First-principles data

| Compound | Space group | Case | Functional | Result |
|---|---|---|---|---|
| TiW2NbSe8 | No. 187 | point defect In_W, 25% In | r²SCAN+rVV10 | electronic DOS in a window of about ±0.4 eV centered on the Fermi energy 0.384 states/eV per atom |
| Co2PdNi5 | No. 160 | point defect Pt_Ni (site 2 of 5), 20% Pt | vdW-DF-C09 | electronic DOS in a window of about ±0.4 eV centered on the Fermi energy 1.356 states/eV per atom; spin polarisation near the Fermi level -61.79 %; net μ_spin per cell 6.462 μ_B; largest local spin magnetic moment μ_spin 1.729 μ_B |
| Ti3Se5 | No. 2 | point defect P_Se (site 3 of 5), 1 in 20 | DFT-HSE06 | electronic DOS in a window of about ±0.4 eV centered on the Fermi energy 0.362 states/eV per atom |
| PdAu2Sn4 | No. 12 | - | DFT-PBEsol | electronic DOS in a window of about ±0.4 eV centered on the Fermi energy 0.404 states/eV per atom |